Task: estimate the r2SCAN+rVV10 result for rhombohedral BiLa7O12 (R-3).
Answer: B0 119 GPa

Q: What does r2SCAN+U give for monoclinic KMo2P3O12 (C2)?
A: The net spin moment is 0.00 μB per atom.

Q: What does HSE06+D3 give for rhombohedral Cd3O2H2Br2Cl2 (R-3m)?
A: The computed Eg^dir is 2.28 eV and the mass density is 4.84 g/cm3.

Task: estimate the DFT (r2SCAN) result for a (10-11) slab of rhombohedral Th2NS (R-3m).
Answer: specific surface energy 1.23 J m-2

Q: What does DFT (r2SCAN) give for triclinic ordered Mg0.25Cd0.25Zn0.5BeTe2 (P1)?
A: The modulus of rigidity (G) is 27 GPa and the Young's modulus (Y) is 69 GPa.

Task: estimate the DFT (r2SCAN) result for the (101) surface of VW4Ge2Si (I4/mcm).
Answer: specific surface energy 2.14 J m-2

Q: What does DFT (r2SCAN) give for a (310) slab of tetragonal TaHf2Si2 (P4/mbm)?
A: The workfunction is 4.15 eV.

Task: estimate the DFT (r2SCAN) result for Ba3Tb4O9 (R32).
Answer: B0 112 GPa

Task: estimate the DFT (r2SCAN) result for orthorhombic GaCo3TaHf (Cmc2_1).
Answer: root-mean-square Fermi speed ⟨v_F²⟩^(1/2) 1.15 10⁵ m/s, unscreened plasma frequency along a 1.20 eV, plasma frequency along the b axis 1.21 eV and Drude plasma frequency for E ∥ c 1.89 eV

Q: What does r2SCAN+rVV10 give for tetragonal ordered Mg0.75Hg0.25Se (I-42m)?
A: The computed electronic band gap is 2.03 eV.

Task: estimate the DFT (r2SCAN) result for a (111) slab of orthorhombic Rh4ZnO8 (Imm2).
Answer: specific surface energy 1.22 J m-2

Task: estimate the r2SCAN+rVV10 result for OsC2O2I2 (Cc).
Answer: computed electronic band gap 2.15 eV